Compound & Space group & Functional & B$_0$ [GPa] \\
\hline
Ru4IrNi2 & P3m1 & HSE & 317 \\
Hf3Co2Au3 & P-62m & PET-OMat-S (machine-learned potential) & 151 \\
cubic CeS$_8$Sn$_3$ & Pm-3m & SevenNet-0 (machine-learned potential) & 72 \\
tetragonal ordered PtPd$_5$As$_{0.5}$P$_{0.5}$ & I4/mmm & PET-MAD-S 1.6 (machine-learned potential) & 172 \\
monoclinic CCl$_2$N$_2$Pb$_2$ & C2/m & GGA-PBEsol & 42 \\
tetragonal InMg$_3$Nb$_6$Zn$_2$ & I4mm & PET-OMat-S (machine-learned potential) & 111 \\
monoclinic ordered KC$_2$N$_2$I$_{0.5}$Br$_{0.5}$ & C2/m & GGA-PBEsol & 10 \\
trigonal GeHgTe & P3m1 & rVV10 & 22 \\
rhombohedral ordered MgAl$_{1.5}$Ga$_{0.5}$O$_4$ & R-3m & SG4 & 188 \\
tetragonal Co$_2$CuRu & I-4m2 & MACE-MPA-0 (machine-learned potential) & 192 \\
Mg3CdCu6Si2 & P3m1 & MACE-MPA-0 (machine-learned potential) & 95 \\
monoclinic Au$_3$Cu$_3$Zn$_5$ & Cm & PET-OMat-S (machine-learned potential) & 113 \\